formula, symmetry, method, remark, energy relative to the composition-weighted average of SrPdGe3 and SrPtGe3 in their I4mm forms [meV per atom]
PtPdSr2Ge6, Amm2, AM05, doubtful: it includes the strain energy of another functional's geometry, 1.180